Computed values

VCrMnSi (F-43m) was studied in r²SCAN (remark: doubtful), where its magnetic moment equals 0.5 μB per atom.
Within BEEF-vdW, Ru on the Fe site (Ru_{Fe}) (site 1 of 3) in Fe3Co5Ni2 (Cm) (on 1 of 9 sublattice sites) is found to have a DOS within ~0.4 eV of E_F of 1.158 states/eV per atom, a spin polarization near E_F of -37.85 %, a M_tot per cell of 46.79 Bohr magnetons and a maximum local spin moment of 2.493 Bohr magnetons.
Within rev-vdW-DF2, the (101) surface of Co3Pt2Al (P4/mmm) (10.4 Å film) is found to have a DOS within ~0.2 eV of E_F of 1.317 states/eV per atom, a spin polarization near E_F of -56.26 % and a maximum local spin moment of 1.951 Bohr magnetons.
A neutral Ti-on-Pd antisite (12-fold site) in TiPd5Si (P4/mmm) (28-atom cell) was studied in HISS, where its DOS within ~0.4 eV of E_F equals 0.282 states/eV per atom.
Within HSE, Ti on the Ta site (Ti_{Ta}) in TaW4Mo (P2_1/m) (on 1 of 4 sublattice sites) is found to have an energy of substitution of 0.1 eV.
Within LAK, Fe on the vanadium site (Fe_{V}) (10-fold site) in SrV3O7 (Pmmn) (dopant: Fe, 16.7%) is found to have a calculated largest gap near E_F of 0.453 eV and a calculated E_LUMO − E_HOMO of 0.453 eV.
Within r²SCAN+D3(BJ)-ATM, the (100) surface of Zr6PtPd (I4/mmm) (4.7 Å thick layer) (remark: doubtful: it includes the strain energy of another functional's geometry) is found to have a surface energy γ of 1.8 J/m^2.
Ca5MgTe5S (Cm) was studied in SG4 (remark: doubtful), where its m_e* equals 0.37 m0.
Within DFT-LDA, HfZrIr2W2 (Imm2) is found to have a DOS within ~0.4 eV of E_F of 0.862 states/eV per atom.
A neutral Pt vacancy (V_{Pt}) in FePt3 (P6_3/mmc) (calculated in a cell of 24 atoms) was studied in r²SCAN, where its average outward relaxation of the first-neighbor shell around the defect equals -0.055 Å and its maximum host-atom displacement equals 0.073 Å.
Within GGA-PBEsol, Mg2Pb3Se3S2 (Imm2) is found to have a harmonic average of the effective mass of holes over crystal directions of 0.292 m0 and a median energy of optical transitions of 3.178 eV.
A neutral Al-on-Ag antisite (Al_{Ag}) (next to 12 Ag) in Ag7Al (C2/m) (calculated in a cell of 32 atoms) was studied in r²SCAN, where its DOS within ~0.4 eV of E_F equals 0.278 states/eV per atom.
Within GGA-PBEsol, a neutral Ni interstitial in Pt2Ni2Cu2Al9 (P3m1) (45-atom cell, from the pure elements) is found to have an E_f of -0.5 eV.
Si on the Al site (Si_{Al}) in Y2InAlN4 (Pm) (on 1 of 4 sublattice sites) was studied in SCAN+rVV10 (remark: doubtful: it includes the strain energy of another functional's geometry), where its energy of substitution equals 1.1 eV.
Within DFT-LDA, Cs2GeCl4Br2 (I4/mmm) (remark: doubtful: it includes the strain energy of another functional's geometry) is found to have a formation enthalpy of -1.5 eV per atom.
La4AlGa3O12 (P-1) was studied in MACE-MPA-0 (machine-learned potential), where its transverse sound velocity v_t of the polycrystalline aggregate equals 3.507 km/s and its Debye temperature derived from elastic moduli equals 509.4 K.